| Compound | Method | Remark | Result |
|---|---|---|---|
| amorphous (ZrO2)0.739(HfO2)0.174(Y2O3)0.087 | r²SCAN+rVV10 | a learned potential made the glass | vibrational specific heat (harmonic, T = 500 K) 0.482 J/g·K; vibrational specific heat (harmonic, T = 600 K) 0.498 J/g·K |
| amorphous Sb22Te59Se19 | r²SCAN+rVV10 | a learned potential made the glass | vibrational specific heat (harmonic, T = 100 K) 0.178 J/g·K; vibrational specific heat (harmonic, T = 150 K) 0.195 J/g·K; vibrational specific heat (harmonic, T = 200 K) 0.203 J/g·K; vibrational specific heat (harmonic, T = 250 K) 0.206 J/g·K; vibrational specific heat (harmonic, T = 300 K) 0.208 J/g·K; vibrational specific heat (harmonic, T = 400 K) 0.210 J/g·K |
| amorphous Si76Ca24 oxynitride with 18% N | r²SCAN+rVV10 | a learned potential made the glass | vibrational specific heat (harmonic, T = 100 K) 0.260 J/g·K; vibrational specific heat (harmonic, T = 150 K) 0.411 J/g·K; vibrational specific heat (harmonic, T = 200 K) 0.535 J/g·K; vibrational specific heat (harmonic, T = 250 K) 0.638 J/g·K; vibrational specific heat (harmonic, T = 300 K) 0.722 J/g·K; vibrational specific heat (harmonic, T = 400 K) 0.848 J/g·K |
| amorphous (Ta2O5)0.538(ZrO2)0.462 | r²SCAN+rVV10 | a learned potential made the glass | vibrational specific heat (harmonic, T = 100 K) 0.137 J/g·K; vibrational specific heat (harmonic, T = 150 K) 0.204 J/g·K; vibrational specific heat (harmonic, T = 200 K) 0.256 J/g·K; vibrational specific heat (harmonic, T = 250 K) 0.295 J/g·K; vibrational specific heat (harmonic, T = 300 K) 0.324 J/g·K; vibrational specific heat (harmonic, T = 400 K) 0.362 J/g·K |
| amorphous Nb78Si15Ti7 oxide | r²SCAN+rVV10 | a learned potential made the glass; the cells have voids | vibrational specific heat (harmonic, T = 500 K) 0.619 J/g·K; vibrational specific heat (harmonic, T = 600 K) 0.645 J/g·K |
| amorphous Si0.51Ca0.49O0.989N0.347 | r²SCAN+rVV10 | a learned potential made the glass | vibrational specific heat (harmonic, T = 100 K) 0.276 J/g·K; vibrational specific heat (harmonic, T = 150 K) 0.429 J/g·K; vibrational specific heat (harmonic, T = 200 K) 0.549 J/g·K; vibrational specific heat (harmonic, T = 250 K) 0.644 J/g·K; vibrational specific heat (harmonic, T = 300 K) 0.719 J/g·K; vibrational specific heat (harmonic, T = 400 K) 0.825 J/g·K |
| amorphous C64Si19B17 at 2.982 g/cm³ | r²SCAN+rVV10 | a learned potential made the glass | vibrational specific heat (harmonic, T = 100 K) 0.133 J/g·K; vibrational specific heat (harmonic, T = 150 K) 0.292 J/g·K; vibrational specific heat (harmonic, T = 200 K) 0.461 J/g·K; vibrational specific heat (harmonic, T = 250 K) 0.623 J/g·K; vibrational specific heat (harmonic, T = 300 K) 0.769 J/g·K; vibrational specific heat (harmonic, T = 400 K) 1.00 J/g·K |
| amorphous Sb30Te24Se46 (at.%) | r²SCAN+rVV10 | a learned potential made the glass | vibrational specific heat (harmonic, T = 100 K) 0.192 J/g·K; vibrational specific heat (harmonic, T = 150 K) 0.216 J/g·K; vibrational specific heat (harmonic, T = 200 K) 0.226 J/g·K; vibrational specific heat (harmonic, T = 250 K) 0.231 J/g·K; vibrational specific heat (harmonic, T = 300 K) 0.234 J/g·K; vibrational specific heat (harmonic, T = 400 K) 0.237 J/g·K |